Computed values

Ba$_{4}$Ag$_{3}$Zn (Pmm2) by DFT-r2SCAN → volume per atom 36 Å³ per atom
Ca$_{14}$Zn$_{4}$Al$_{12}$O$_{35}$ (F23) by DFT-r2SCAN → B/G 2.23, longitudinal wave velocity 7.44 km/s, shear-wave speed c$_{s}$ 3.94 km/s, Debye-averaged speed of sound 4.40 km/s, Debye temperature (Θ$_{D}$) 563 K, minimum lattice thermal conductivity 1.6 W m-1 K-1
TiCu$_{8}$ (I4/mmm) by DFT-r2SCAN → shear elastic modulus 46.9 GPa, E-modulus 128 GPa, Poisson's ratio ν 0.36, calculated density 8.52 g/cm^3, incompressibility K 156 GPa, universal anisotropy factor A$_{U}$ 2.8
FrHF$_{2}$ (I4/mcm) by r²SCAN + SOC → valence-band spin splitting 0.00 meV, valence-band spin-splitting coefficient α 0.00 eV Å, conduction-band spin splitting Δ$_{c}$ 0.00 meV, spin-splitting coefficient α for conduction electrons 0.00 eV Å
Rb2Co2NpS4 (C2/m) by DFT-r2SCAN → formation energy per atom -1.3 eV/atom
LaGeSb (Cmcm) by r²SCAN+rVV10 → (ρλ)_max (worst transport axis) 116 ×10⁻¹⁶ Ω m²
TaIrZn (P-62m) by DFT-r2SCAN → real part of the dielectric function at 633 nm 11, imaginary permittivity ε″ at 633 nm 25
TlRh(SO$_{4}$)$_{2}$ (C2/m) by DFT-r2SCAN → main component V$_{zz}$ of the EFG tensor at Tl -7.85 ×10²¹ V/m², EFG asymmetry parameter η at the Tl site 0.65, main component V$_{zz}$ of the EFG tensor at Rh 1.64 ×10²¹ V/m², EFG asymmetry parameter η at the Rh site 0.51, main component V$_{zz}$ of the EFG tensor at S -2.56 ×10²¹ V/m², EFG asymmetry parameter η at the S site 0.24
Hf2AlN MAX phase (P63/mmc) by DFT-r2SCAN → main component V$_{zz}$ of the EFG tensor at Hf 8.09 ×10²¹ V/m², EFG asymmetry parameter η at the Hf site 0.00, absolute value of the nuclear quadrupole coupling constant of hafnium 659 MHz, position of the highest-frequency peak in the hafnium NQR spectrum 141 MHz, main component V$_{zz}$ of the EFG tensor at Al -4.49 ×10²¹ V/m², EFG asymmetry parameter η at the Al site 0.00
Ni$_{5}$Rh$_{2}$Zn (Fmmm) by DFT-r2SCAN → real part of the dielectric function at 633 nm -16, imaginary permittivity ε″ at 633 nm 24
TaAs (I4$_{1}$md) by DFT-r2SCAN → volume-normalized absorption cross section of a small nanosphere in water (400–700 nm) 10 μm²/μm³, volume-normalized absorption cross section of a small nanosphere in water (700–1350 nm) 4.1 μm²/μm³
Ag$_{3}$Zn$_{5}$ (Cmmm) by DFT-r2SCAN → real part of the dielectric function at 633 nm -21, imaginary permittivity ε″ at 633 nm 17
C18H8Cl4O2 (C2/c) by r²SCAN+rVV10 → effective mass of electrons along the crystallographic b axis 2.5 m_e, electron effective mass along an axis tilted 3 degrees from [10$\bar{1}$] 2.7 m_e, electron effective mass along an axis tilted 9 degrees from [101] 3.5 m_e
Ca4ZnAl (P4/mmm) by DFT-r2SCAN → unscreened plasma energy of the conduction electrons 4.04 eV, lowest bare plasma energy over all polarisations 3.98 eV, lowest plasmon frequency 10.55 eV, quasi-static Q$_{LSPR}$ (−ε$_{1}$/ε$_{2}$) at 633 nm 1.2, solar energy absorption of an opaque layer 32 %, visible light transmission (VLT) through a 10 nm film 54 %
BaAgPuS$_{3}$ (Cmcm) by r²SCAN+rVV10 → electron effective mass along the c axis 2.9 m_e, electron effective mass along [100] 5.8 m_e
Co$_{2}$Ni (Immm) by DFT-r2SCAN → hyperbolic bandwidth 0.00 eV, mean imaginary part of the interband dielectric function from 800 to 2500 nm 39